compound  space group  functional  interband ε2 at 0.5 eV  interband ε2 at 0.75 eV  interband ε2 at 1 eV  interband ε2 at 1.25 eV  interband ε2 at 1.5 eV  interband ε2 at 2 eV
Sc3Cu2In  P4/mmm  r2SCAN meta-GGA  36  15  11  15  15  13